## HfO2(-111) (monoclinic, hydroxylated, terminal OH 2.3/nm², bridging OH 2.3/nm²), gain peak (mostly the C-H stretch of CH2 bonded to C and Ga) in the infrared difference spectrum (after less before, reacting groups only, field normal to the surface, 20 cm-1 line width) of the step O-H* + GaEt3 → O-GaEt2* + C2H6, 1.3 nm² per periodic cell
r2SCAN+rVV10 results
remark: not checked against measurements; the product may have lower forms
infrared intensity gained (per cell, as that of one line of the same height): 13 km/mol

## alpha-cristobalite SiO2 (101) surface carrying 4.9 × 10¹⁴ single silanols/cm², gain peak (mostly the antisymmetric C-H stretch of CH3 bonded to N; the 2nd highest in wavenumber of 3 such) in the infrared difference spectrum (after less before, reacting groups only, field normal to the surface, 20 cm-1 line width) of the step O-H* + HfCp(NMe2)3 → O-Hf(NMe2)3* + CpH, 1.6 nm² per periodic cell
r2SCAN+rVV10 results
remark: not checked against measurements; the product may have lower forms
infrared intensity gained (per cell, as that of one line of the same height): 25 km/mol

## otherwise H-covered Si(001)-2×1, gain peak (mostly the antisymmetric stretch of H bonded to Ge and Si) in the infrared difference spectrum (after less before, reacting groups only, field normal to the surface, 20 cm-1 line width) of the step Cl* + H* → HCl(g) (with both atoms from the first of two neighbouring top atoms that aren't dimerised (SiH-Cl and GeH-H); each site atom also has an outer H), 2.4 nm² cell
r2SCAN+rVV10 results
remark: not checked against measurements; the product may have lower forms
infrared intensity gained (per cell, as that of one line of the same height): 8.8 km/mol

## bare α-Al2O3(0001), gain peak (mostly the C-H stretch of CH3 bonded to Si) in the infrared difference spectrum (after less before, reacting groups only, field normal to the surface, 20 cm-1 line width) of the step SiMe3Cl → SiMe3* + Cl*, 1.4 nm² cell
r2SCAN+rVV10 results
remark: not checked against measurements; other bonds also changed, which the equation doesn't show; the product may have lower forms
infrared intensity gained (per cell, as that of one line of the same height): 21 km/mol

## clean (111) surface of iridium, gain peak (mostly the rock of CH3 bonded to N; the higher in wavenumber of 2 such) in the infrared difference spectrum (after less before, reacting groups only, field normal to the surface, 20 cm-1 line width) of the step Ti(NMe2)4 → Ti(NMe2)3* + NMe2*, 1.0 nm² per periodic cell
r2SCAN+rVV10 results
remark: not checked against measurements; the product may have lower forms
infrared intensity gained (per cell, as that of one line of the same height): 7.3 km/mol

## clean (0001) surface of ruthenium, gain peak (mostly the C-H stretch of CH3 bonded to N; the 3rd highest in wavenumber of 3 such) in the infrared difference spectrum (after less before, reacting groups only, field normal to the surface, 20 cm-1 line width) of the step SiMe3* → SiMe2* + Me* (earlier: SiMe3(NMe2) dissociates at its bond to NMe2), 1.0 nm² per periodic cell
r2SCAN+rVV10 results
remark: not checked against measurements; the product may have lower forms
infrared intensity gained (per cell, as that of one line of the same height): 3.8 km/mol

## bare Ge(100), with buckled dimers (p(2×2)), gain peak (mostly the rock of CH3 bonded to C) in the infrared difference spectrum (after less before, reacting groups only, field normal to the surface, 20 cm-1 line width) of the step Hf(NEtMe)4 → Hf(NEtMe)3* + NEtMe*, 1.3 nm² cell
r2SCAN+rVV10 results
remark: not checked against measurements; the product may have lower forms
infrared intensity gained (per cell, as that of one line of the same height): 6.3 km/mol